Computed values

[r2SCAN meta-GGA] phosphorus occupying an indium lattice site near the interface of Al2O3 on In-terminated InP(001), 0.9 Å deep in InP, measured from interface 1 (upper cation-terminated (001) face of InP against Al2O3), 2 O + 2 P neighbours (remark: one site in one model; one charge is only metastable; a charge may be bound only by the small cell; the same calculation in HSE06 missed its lab check): energy of the +2/+1 transition level relative to the valence-band edge of InP = 1.13 eV
[r2SCAN meta-GGA] amorphous In-Ga-O with In:Ga = 1:5, O atom (bonded to 2 Ga; 2.91 Å from the defect) at an O vacancy holding one H (charge -1; as H on metal; the missing O was bonded to 1 In and 2 Ga; nearest metals Ga at 1.4 Å, Ga at 1.6 Å, In at 2.4 Å, Ga at 2.8 Å and Ga at 3.4 Å) (remark: not checked against measurements; a learned potential made the glass; metals trap two of the electrons, and in HSE06 such forms are almost never as stable as charge +1; without the cell's charged background, about 0.2 eV higher per unit of positive charge; with the core hole its sign may differ): initial-state chemical shift of the O 1s binding energy from its mean in the defect-free film = -1.67 eV, O 1s BE shift (initial state only, same atom, defective minus pristine) = -0.17 eV